Computed values

r2SCAN + SOC + Boltzmann transport with a constant mean free path predicts that B2 Lu1 Ru3 in P6/mmm (r2SCAN lattice parameters and atomic positions) (remark: the same calculation in r2SCAN missed its lab check) has a 1/(e·abs(mean R_H)) at 295 K of 13.2 ×10²² cm⁻³ and a μ_H/λ at 295 K (mean free path λ in nm) of 0.409 cm²/Vs.

HSE06 + Boltzmann transport with a constant mean free path gives Cu6 S4 Tl1 in I4/mmm (r2SCAN lattice parameters and atomic positions) (remark: the same calculation in r2SCAN missed its lab check; so anisotropic that a polycrystal's value can lie far from the mean) a 1/(e·abs(mean R_H)) at 295 K of 0.863 ×10²² cm⁻³ and a μ_H/λ at 295 K (mean free path λ in nm) of 1.89 cm²/Vs.